DFT results

According to HSE06 hybrid DFT, Ba3CdHf4O12 in Amm2, orthorhombic has a calculated minimum vertical gap between the valence and conduction bands of 4.56 eV and a crystal density of 8.45 g/cm3.